Computed values

[DD-PBE0 on HSE06 geometries] indium gallium zinc oxide in P2/m, substitutional platinum impurity at the gallium site, Ga and Zn ordered in rows, charge 0, spin 1/2, about Cs symmetry, nucleus: Ga with 5 O at 1.91 to 2.02 Å, 3.14 Å from the atom with the most spin: ⁶⁹Ga quadrupolar coupling constant CQ = 15.5 MHz, local spin population from Voronoi analysis = -0.002 electrons
[ωB97M-V/SMD//B3LYP-D4 with no outer waters and a literature proton hydration energy] the aqueous equilibrium [PtCl2(H2O)2] ⇌ [PtCl2(OH)(H2O)]⁻ + H⁺ (remark: this method missed its lab check; the method's mean absolute error on like measurements is 4.1 log units): acid dissociation constant (pKa) at 25 °C = 3.5, ΔrG° at 25 °C = 19.8 kJ mol⁻¹
[HSE06-D3(BJ)//r2SCAN+rVV10] amorphous SiO2 with 4.1 OH per nm², reaction O-H* + HfCp(NMe2)3 → O-Hf(C5H5)(NMe2)2* + HNMe2 (HfCp(NMe2)3 = (cyclopentadienyl)tris(dimethylamido)hafnium) at a full inhibitor layer of butanoic acid (bound by nPrCOOH + OH* → C4H7O2* + H2O; 3.4 per nm²), less one molecule per cell,, 1.45 nm² cell (remark: not checked against measurements; one patch of a glass that a learned potential made; the slab has a lower form): reaction energy from the separated reactants to the adsorbed products = -2.08 eV
[rev-vdW-DF2//r2SCAN+rVV10] bare copper(111), reaction PhSH → SPh* + H* (by S-H scission; PhSH = benzenethiol), cell footprint 0.88 nm² (remark: r2SCAN+rVV10 missed its lab check on barriers): activation energy from the adsorbed state = 0.49 eV, transition-state energy relative to the separated reactants = -0.39 eV